Formula & Space group & Theory & Formation energy [eV/atom] \\
\hline
SnCa2SrSe4 & P2/m & r2SCAN+rVV10 & -1.84 \\
TaBe3 & R-3m & r²SCAN & -0.26 \\